CsPa2P3 in P-3m1 by r²SCAN => shear elastic modulus 30 GPa, tensile modulus 77 GPa
BaLaRhPd intermetallic in Pmmn, no. 59 by r2SCAN+rVV10 => average volume per atom 26.6 A^3/atom
Ba12TiO8(O2)6 in I4/mmm, (001) surface by G₀W₀@r2SCAN, with the vacuum from r2SCAN (remark: from the mean of two faces 0.9 eV apart) => G0W0 ionization potential of the most stable surface 4.57 eV, electron affinity from one-shot GW 0.97 eV
WTc4CoIr2 intermetallic in Amm2, no. 38 by r²SCAN => density 15.13 g/cc, energy relative to competing phases 101 meV/atom, atomization energy per atom 6.62 eV per atom, electronic DOS g(E_F) 0.73 per eV per atom
zirconium sulfide (Zr9S2) in I41/amd, no. 141, (101) surface by r²SCAN => surface energy γ 1.67 J/m²
ruthenium beryllium oxide (Ru3BeO) in P3m1, no. 156 by r²SCAN => enthalpy of formation -1.13 eV per atom
neodymium nickel germanide (NdNiGe3) in I4mm, no. 107, (110) surface, spin polarization neglected by r²SCAN => surface energy γ 1.01 J/m²
3R-RhAgO2 by r²SCAN => average volume per atom 12.8 A^3/atom
lithium tantalum oxide (Li3TaO4) in I-43m, no. 217 by r²SCAN => shear elastic modulus 68 GPa, tensile modulus 169 GPa
mercury molybdenum telluride (HgMo2Te4) in P-3m1, no. 164 by HSEsol => enthalpy of formation -0.29 eV per atom
CrIn14Ge6S28 in P-1, no. 2, (100) surface by r²SCAN => surface energy γ 0.25 J/m²
strontium tin oxide (Sr9Sn3O2) in P-3m1, no. 164, (01-12) surface by r²SCAN => IP 1.97 eV
TaSbO5 in P21/c, no. 14 by r²SCAN => average volume per atom 11.8 A^3/atom
sodium tantalum tungsten oxide (NaTaW3O12) in C2/c, no. 15 by HSE06 => enthalpy of formation -2.29 eV per atom
yttrium platinum boride (YPt2B) in P6222, no. 180, (11-22) surface by r²SCAN => surface energy γ 1.81 J/m²
ReN2H in Pmn21, no. 31 by r2SCAN+rVV10 => enthalpy of formation -0.28 eV per atom
scandium hafnium iridium germanide (ScHf2IrGe2) in Cmcm, no. 63 by r²SCAN => compression modulus 138 GPa
CoPt3Sn4 intermetallic in Cmce, no. 64 by r²SCAN => enthalpy of formation -0.41 eV per atom
Cu2SiS3 in P31, no. 144 by r²SCAN => net magnetic moment μ 0.00 μB per atom
CdMgGe2N4 in Pc, no. 7, (010) surface, against: water by r2SCAN+rVV10 => depth of the valence band maximum below the vacuum level in semilocal DFT 5.81 eV, semilocal EA 3.52 eV
tantalum tungsten molybdenum sulfide (TaW17MoS35) in Cm, no. 8 by HSE06 => computed E_gap 0.99 eV
RhPd2Au3Be4 in Amm2, (001) surface by r²SCAN => r2SCAN molecular adsorption energy of H2 -0.73 eV
AlCaBO4 in Pnma, no. 62 by HSE06 => computed E_g (direct) 7.12 eV
Si3P2S3 in Fm-3m, no. 225, carriers: electrons by HSE06 => HSE06 electron effective mass along the lightest direction 0.61 m₀, effective mass m* of electrons along the axis of largest mass from the HSE06 hybrid functional 0.61 m₀, assured electron DOS mass m_de calculated with the HSE06 hybrid functional 1.53 m₀, electron complexity factor (HSE06) 4, assured electron complexity factor (HSE06) 4, smallest HSE06-calculated vertical energy difference between the electron band and the next band near the CB edge 0.00 eV